Calculated properties

Q: What does r2SCAN on HSE06 geometries give for a defect pair of a niobium substitutional on hafnium and a barium substitutional on hafnium in m-HfO2 (charge 0, spin 1/2, about C1 symmetry, nucleus: Hf with 7 O at 1.97 to 2.46 Å, 2.26 Å from the atom with the most spin) (remark: this charge is never the stable one)?
A: The Voronoi spin population of the atom is -0.012 electrons.